First-principles data

Compound; Space group; System; Method; Surface energy [J/m2]
GaSn2Bi; R3m; (01-18) surface; r²SCAN+rVV10; 0.66